Formula	Symmetry	Method	Mean distance from the Pt site to its 10 nearest neighbours [Å]
PtNi7Si8 (platinum nickel silicide)	Cm, no. 8	DFT (r2SCAN)	2.554
Y-Pt-Ga compound Y2Pt2Ga3	C2/m, no. 12	DFT (r2SCAN)	2.841